DFT results

| Crystal | Case | Functional | Remark | Result |
|---|---|---|---|---|
| elementary step cyclo[C(CHCH₂)CHCH(O)CHCHCH]* → cyclo[C(CCH₂)CHCH(O)CHCHCH]* + H* on the Mo(111) surface | - | rev-vdW-DF2 | this method missed its lab check | activation barrier from the adsorbed reactant 0.79 eV |
| MoO₂(NH)*-to-MoO(OH)N* conversion on Mo/N-terminated beta-Mo₂N(001) | - | r²SCAN+rVV10//rev-vdW-DF2 | the same calculation in rev-vdW-DF2 missed its lab check | activation barrier from the adsorbed reactant 1.83 eV |
| CHC(O)O(ads) → CC(O)O(ads) + H(ads) on the Ir(211) surface | - | rev-vdW-DF2 | this method missed its lab check; the saddle has no imaginary mode on a rigid slab; the saddle is mainly another motion than the bond's breaking | activation barrier from the adsorbed reactant 0.85 eV |
| elementary step Al(N(CH₃)₂)(CH₃)₂* → N(CH₃)₂* + Al(CH₃)₂* on Al₃Ti(110) with Al termination | - | rev-vdW-DF2 | this method missed its lab check; only an estimate, as no saddle converged; further bonds break past the saddle | activation barrier from the adsorbed reactant 0.68 eV; energy of the transition state relative to the gas-phase reactant -1.01 eV |
| SiCl₃CH₃* dissociation to SiCl₂CH₃* + Cl* over the hexagonal MoSi₂(10-11) surface with Si termination | - | rev-vdW-DF2 | this method missed its lab check | activation barrier from the adsorbed reactant 0.88 eV; energy of the transition state relative to the gas-phase reactant 0.41 eV |
| decomposition of the RuO adsorbate to Ru and O adatoms on aluminum-terminated RuAl(100) | - | optB88-vdW//rev-vdW-DF2 | the same calculation in rev-vdW-DF2 missed its lab check; the program warned about an electronic state | activation barrier from the adsorbed reactant 0.51 eV |
| the reaction Al(CH3CH(CH3)O)I* → AlI* + CH3CH(CH3)O* on Al-terminated γ-TiAl(110) | - | RPBE//rev-vdW-DF2 | - | activation barrier from the adsorbed reactant 0.78 eV |
| elementary step cyclo[C(CHCH₃)CCHCHCH]* → cyclo[C(CHCH₂)CCHCHCH]* + H* on the Ru(10-15) surface | - | RPBE//rev-vdW-DF2 | - | activation barrier from the adsorbed reactant 0.40 eV |
| cleavage of hydrogen from surface-bound CH₂CCH, with CHCCH and H both staying adsorbed, on TaSi₂(10-12) terminated by silicon | - | rev-vdW-DF2 | this method missed its lab check; the surface itself rearranges | activation barrier from the adsorbed reactant 0.77 eV |
| reaction HMe-amd* → Me-amd* + H* on Al/Co-terminated CoAl(110) | HMe-amd: N,N'-dimethylacetamidine, Me-amd: N,N'-dimethylacetamidinate | rev-vdW-DF2 | this method missed its lab check | activation barrier from the adsorbed reactant 0.72 eV; energy of the transition state relative to the gas-phase reactant -1.14 eV |
| CH₃C(CH₃)(O)NC(CH₃)N(ads) → CH₃C(CH₃)NC(CH₃)N(ads) + O(ads) on the Cu(111) surface | - | r²SCAN+rVV10//rev-vdW-DF2 | the same calculation in rev-vdW-DF2 missed its lab check | activation barrier from the adsorbed reactant 0.78 eV |
| CH₃NCH(a) → CH₂NCH(a) + H(a) on the Al-terminated (001) face of θ-CuAl₂ | - | RPBE//rev-vdW-DF2 | - | activation barrier from the adsorbed reactant 0.96 eV |
| the reaction TiI4* → TiI3* + I* on N/Ti-terminated TiN(100) | - | RPBE//rev-vdW-DF2 | an adsorbed state has a lower form, perhaps behind a barrier; DFT didn't follow the whole path | activation barrier from the adsorbed reactant 0.19 eV |
| reaction Ta((CH3)3CN)(N(CH3)2)(NH3)* → Ta((CH3)3CN)(N(CH3)2)* + NH3* on N-terminated ε-TaN(10-11) | - | r²SCAN+rVV10//rev-vdW-DF2 | the same calculation in rev-vdW-DF2 missed its lab check | activation barrier from the adsorbed reactant 0.86 eV |
| dissociation step *CH₂C → *CH₂ + *C on the (111) facet of Rh | - | rev-vdW-DF2 | this method missed its lab check | activation barrier from the adsorbed reactant 1.56 eV |
| the reaction CH3CCH* → CH3CC* + H* on Al/Ni-terminated NiAl(110) | - | RPBE//rev-vdW-DF2 | - | activation barrier from the adsorbed reactant 1.35 eV; energy of the transition state relative to the gas-phase reactant 0.22 eV |